| Formula | Space group | System | Functional | Mean radial displacement of the defect's first coordination shell (positive outward) [Å] | Largest displacement of a host atom [Å] |
|---|---|---|---|---|---|
| rhombohedral SbP (antimony phosphide) | R3m, #160 | V_P^{0}, periodic cell with 32 atoms | r2SCAN+D3(BJ) | -0.161 | 0.180 |
| Al8N7P | Cm | neutral Al vacancy (site 2 of 8), 32-atom cell | r²SCAN | -0.156 | 1.855 |
| tetragonal Ti3AuAl2 | P4/mmm, #123 | Al_Au^{0}, periodic cell with 24 atoms | r²SCAN | -0.005 | 0.010 |
| tetragonal CaPd2Ag4 | I4/mmm, #139 | V_Pd^{0}, periodic cell with 28 atoms | r²SCAN | -0.034 | 0.063 |
| rhombohedral Sc4RuRh2Sn | R-3m, #166 | Sn_Sc^{0} (14-fold site), periodic cell with 32 atoms | r²SCAN | -0.003 | 0.138 |
| monoclinic In5Ga2P4As3 | Cm, #8 | V_As^{0} (next to 1 Ga and 3 In), periodic cell with 42 atoms | r²SCAN | -0.232 | 0.735 |
| cubic Mg2NbIr | F-43m, #216 | Mg_Nb^{0}, periodic cell with 64 atoms | r²SCAN | 0.052 | 0.171 |
| orthorhombic MgHfPt2Bi2 | Fdd2, #43 | Mg_Pt^{0}, periodic cell with 24 atoms | r²SCAN | 0.102 | 0.328 |